- Hf2CuSi2(110) surface (space group P4/mbm, no. 127): r²SCAN workfunction 3.91 eV
- Co7Al3(100) surface (space group C2/m, no. 12): r²SCAN workfunction 4.40 eV
- HoRh3Si7(11-26) surface (space group R-3c, no. 167): r²SCAN+rVV10 workfunction 4.63 eV
- Fe4CoSiB2(310) surface (space group I4/mcm, no. 140): r²SCAN workfunction 4.61 eV
- Hf2ZnN(041) surface (space group Cmcm, no. 63): r²SCAN+rVV10 workfunction 4.11 eV
- CaBe2Ge2-type SmNi2As2(103) surface, ISPIN = 1: r²SCAN workfunction 4.13 eV
- RuGe2(110) surface (space group C2/m, no. 12): r²SCAN workfunction 4.69 eV
- Ca2Ir3Al9 (space group Cmcm), (100) surface: r²SCAN workfunction 3.82 eV